DFT-r2SCAN run on FePt2Cu in P4/mmm finished: electronic density of states N(E_F) with SO coupling = 0.30 per eV per atom, SOC-corrected cohesive energy = 4.99 eV per atom
r2SCAN+rVV10 run on rhombohedral Ag6BiCl12 in R-3 finished: mean Bader charge on silver atoms = 0.76 e, mean Bader charge on bismuth atoms = 1.74 e, mean Bader charge on chlorine atoms = -0.52 e